Computed values

PET-OMat-S (machine-learned potential) run on orthorhombic Hf3CoGe2(100) slab in Pnma, 15.8 Å film finished: surface energy per unit area = 1.57 J m⁻²
vdW-DF-cx run on CaYIr in F-43m, (110) surface, 21.4 Å film (remark: doubtful: it includes the strain energy of another functional's geometry) finished: surface energy per unit area = 1.19 J m⁻²
r2SCAN run on Ti2PdN in P63/mmc, (11-20) surface, 7.4 Å film finished: surface energy per unit area = 2.19 J m⁻²
rMS-RPBEl run on tetragonal Zn2OS(110) slab in I-42d, 8.7 Å film (remark: doubtful: it includes the strain energy of another functional's geometry) finished: surface energy per unit area = 0.46 J m⁻²
BEEF-vdW run on CrPd4Au4 in I4/mmm, (100) surface, 8.4 Å film (remark: not the ground state; doubtful: it includes the strain energy of another functional's geometry) finished: surface energy per unit area = 1.33 J m⁻²
HSE06 run on tetragonal CaPdAlSi2(100) slab in I-4m2, 8.1 Å film (remark: doubtful: it includes the strain energy of another functional's geometry) finished: surface energy per unit area = 1.18 J m⁻²
LDA run on tetragonal TiW2(101) slab in I4/mmm, 11.9 Å film (remark: doubtful: it includes the strain energy of another functional's geometry) finished: surface energy per unit area = 3.39 J m⁻²
vdW-DF3-opt1 run on hexagonal ZrTa2NbN4(11-20) slab in P-6m2, 7.5 Å film (remark: doubtful: it includes the strain energy of another functional's geometry) finished: surface energy per unit area = 2.91 J m⁻²
LDA run on orthorhombic TiMo3(010) slab in Cmmm, 9.0 Å film (remark: doubtful: it includes the strain energy of another functional's geometry) finished: surface energy per unit area = 3.02 J m⁻²
PBEsol run on orthorhombic La3GeS2(001) slab in Immm, 6.3 Å film finished: surface energy per unit area = 0.99 J m⁻²
r2SCAN run on tetragonal La5InSe4(110) slab in I4/m, 13.7 Å film finished: surface energy per unit area = 0.75 J m⁻²
LDA run on BaGeAs2 in I-42d, (110) surface, 7.9 Å film (remark: doubtful: it includes the strain energy of another functional's geometry) finished: surface energy per unit area = 0.56 J m⁻²
rev-vdW-DF2 run on tetragonal SrMgAu5(100) slab in I-4m2, 10.7 Å film (remark: doubtful: it includes the strain energy of another functional's geometry) finished: surface energy per unit area = 1.11 J m⁻²
PBEsol run on hexagonal Ca3Sn(10-10) slab in P63/mmc, 12.3 Å film finished: surface energy per unit area = 0.75 J m⁻²
HSE06 run on tetragonal BaCaSb(100) slab in P4/nmm, 4.9 Å film (remark: doubtful: it includes the strain energy of another functional's geometry) finished: surface energy per unit area = 0.33 J m⁻²
HSE06 run on tetragonal Ti3FeRh2(110) slab in P4/mmm, 4.1 Å film (remark: doubtful: it includes the strain energy of another functional's geometry) finished: surface energy per unit area = 2.28 J m⁻²
mBEEF run on rhombohedral BaSrRhGe(11-20) slab in R3m, 4.3 Å film (remark: doubtful: it includes the strain energy of another functional's geometry) finished: surface energy per unit area = 0.53 J m⁻²
r2SCAN run on rhombohedral Mg3N2(11-20) slab in R-3c, 10.8 Å film finished: surface energy per unit area = 1.69 J m⁻²
PBEsol run on tetragonal TiNiCu2(101) slab in P4/nmm, 8.8 Å film finished: surface energy per unit area = 2.46 J m⁻²
LDA run on TiNbMnRu in P4mm, (110) surface, 19.3 Å film (remark: doubtful: it includes the strain energy of another functional's geometry) finished: surface energy per unit area = 2.92 J m⁻²
CHGNet 0.3.0 (machine-learned potential) run on hexagonal CrAl3(0001) slab in P63/mmc, 4.5 Å film finished: surface energy per unit area = 0.69 J m⁻²
PBEsol+SOC run on hexagonal FeAl6Si2(10-10) slab in P-62m, 5.8 Å film (remark: doubtful: it includes the strain energy of another functional's geometry) finished: surface energy per unit area = 1.11 J m⁻²
r2SCAN+rVV10 run on WMo2O6 in P42/mnm, (001) surface, 8.1 Å film finished: surface energy per unit area = 1.58 J m⁻²
r2SCAN run on monoclinic Mn2VS4(110) slab in C2/m, 9.2 Å film finished: surface energy per unit area = 0.58 J m⁻²
PBEsol run on tetragonal DyCu2Si2(100) slab in I4/mmm, 7.8 Å film finished: surface energy per unit area = 1.79 J m⁻²
r2SCAN run on orthorhombic BaIrP(001) slab in Cmce, 11.5 Å film finished: surface energy per unit area = 1.41 J m⁻²
r2SCAN run on HfGeO4 in P4/nbm, (100) surface, 12.7 Å film finished: surface energy per unit area = 1.13 J m⁻²
PBEsol run on SrMgIn3 in I-4m2, (100) surface, 4.7 Å film finished: surface energy per unit area = 0.72 J m⁻²
r2SCAN+rVV10 run on GdFeO3-type BiMnO3(001) slab, 5.4 Å film (remark: doubtful: it includes the strain energy of another functional's geometry) finished: surface energy per unit area = 0.78 J m⁻²
PBEsol run on TaIr2 in I41/amd, (101) surface, 7.7 Å film finished: surface energy per unit area = 3.51 J m⁻²
HSE06 run on tetragonal NbMo4(100) slab in I4/m, 7.1 Å film (remark: doubtful: it includes the strain energy of another functional's geometry) finished: surface energy per unit area = 3.47 J m⁻²
SevenNet-l3i5 (machine-learned potential) run on hexagonal MgB2(10-11) slab, 10.6 Å film finished: surface energy per unit area = 1.58 J m⁻²